| crystal | case | functional | remark | result |
|---|---|---|---|---|
| β-Si3N4(0001) with 6.0 NH2 and 6.0 NH per nm² | reaction Ta-N-H* + Ti(NMe2)4 → Ta-N-Ti(NMe2)3* + HNMe2 (next cycle's ligand exchange; following N-H* + TaCl5 → N-TaCl4* + HCl and then N-TaCl4* + NH3 → N-TaCl3(NH2)* + HCl and then N-TaCl3(NH2)* + NH3 → N-TaCl2(NH2)2* + HCl and then N-TaCl2(NH2)2* + NH3 → N-TaCl(NH2)3* + HCl and then N-TaCl(NH2)3* + NH3 → N-Ta(NH2)4* + HCl; the grafted Ta is bonded to one NH of the surface), 1.50 nm² cell | RPBE//r²SCAN+rVV10 | not checked against measurements | adsorption energy before reaction (negative if bound) 0.54 eV; reaction energy (from the separated reactants to the separated products, at the best site found) 0.30 eV |
| hydroxylated (101) surface of α-cristobalite SiO₂, 4.9 OH nm⁻², all single silanols | reaction O-SnCl* + Sb(SiMe3)3 → O-Sn(Sb(SiMe3)2)* + SiMe3Cl (ligand swap with a co-reactant; following O-H* + SnCl2 → O-SnCl* + HCl; the grafted Sn is bonded to one O and one OH of the surface), 1.63 nm² cell | ωB97M-V//r²SCAN+rVV10 | not checked against measurements | adsorption energy before reaction (negative if bound) -1.17 eV; reaction energy (from the separated reactants to the separated products) -0.37 eV; reaction energy (from the separated reactants to the adsorbed products, before desorption) -0.69 eV; desorption energy of the gaseous product 0.31 eV |